{"compound": "Bi3SbO2Te4", "space_group": "Cm", "method": "DFT (PBEsol)", "bulk modulus B [GPa]": 35}
{"compound": "Si3C", "space_group": "P-3m1", "method": "vdW-DF2", "average volume per atom [Å^3/atom]": 16}